formula  space group  case  method  electronic density of states near the Fermi level (within about 0.4 eV) [states/eV per atom]
Au₂CuMg₃Ba₃  P6̄2m, hexagonal  -  AM05  0.688
Al₆Rh₅Ir  C2/m, monoclinic  Zn atom occupying an Al lattice site (next to 2 Ir and 6 Rh), 1 in 18  DFT-r2SCAN  0.269
Ta₃Ti  P4/mmm, tetragonal  neutral Ta vacancy (next to 4 Ta and 4 Ti), 32-atom cell  DFT-HSE06  1.138
Cs₃As  P6₃cm, hexagonal  -  DFT-PBEsol  0.664
Ta₂TiK₃O₉  P3̄m1, trigonal  -  SOGGA11  0.405
W2RuCuAl4  Pmm2  Si substituting for Al (next to 6 Al, 2 Cu and 4 W), 1 in 16  DFT-r2SCAN  0.451
CuLaBaO₄  Fmm2, orthorhombic  -  vdW-DF-C09  0.281
Y4Zn3In  R-3m  Hg substituting for In, 1 in 4  r2SCAN+SOC  0.705